First-principles data

| Formula | System | Method | Remark | Result |
|---|---|---|---|---|
| cyclo[CH(SiH2)CHCHCHCH] adsorbed on Si-terminated C49-TiSi2(021) (axes a < c < b) | - | optB88-vdW//rev-vdW-DF2 | the same calculation in rev-vdW-DF2 missed its lab check | formation energy relative to SiH₄(g), CH₄(g) and H₂(g) 4.81 eV |
| fluorine-passivated α-Al₂O₃(0001) with 10.2 fluorine atoms per nm² | reaction Al(PMe3)2* + 3 F* → Al vacancy + AlF3(PMe3)2(g) at a top Al atom (originally bonded to 3 F and 3 O), for a reconstructed variant of the surface, lateral cell area 1.37 nm² | r2SCAN+rVV10 | not checked against measurements; a state may be metastable; the starting site has a lower form; the surface has many rebuilt forms, and lower ones may exist | etch product desorption energy 4.74 eV |
| H₃O⁺-mediated Ga–As bond hydrolysis in Ga(OH)₂(H₂O)–AsH₂ (GaAs cluster model) in aqueous solution | reactants plus 2 explicit H2O, etchant conc. 1 M, hydrolysis route | ωB97M-V/SMD//B3LYP-D4 | this method missed its lab check; the change with temperature is unreliable; the metal has fewer neighbors than in many solids, so may react far more easily than its film; the metal may hold too few waters; ωB97M-V's barriers on metals are below measured ones | overall free-energy barrier ΔG‡ (80 °C, largest climb from the reactants or any earlier minimum) 73.1 kJ/mol; log10 of the reaction rate per bond in 1/s from the Eyring equation at 80 °C with 1 M etchant 2.1; overall free-energy barrier ΔG‡ (160 °C, largest climb from the reactants or any earlier minimum) 76.8 kJ/mol; log10 of the reaction rate per bond in 1/s from the Eyring equation at 160 °C with 1 M etchant 3.7 |
| a-Si₃N₄ with chemisorbed WF₅ (NH₂: 4.3 nm⁻², NH: 4.3 nm⁻², formed via N-H* + WF₆ → N-WF₅* + HF) | reaction WF5* + H2 → WHF4* + HF, in-plane cell area 1.16 nm² | rev-vdW-DF2//r2SCAN+rVV10 | not checked against measurements; its edge-sharing tetrahedra may be unusually reactive; one patch of a glass that a learned potential made; the precursor's own reaction is doubtful; the slab has a lower form | reaction energy including product desorption, relative to the separated reactants 1.53 eV; reaction energy including product desorption, relative to the separated reactants, with the surface annealed 1.36 eV |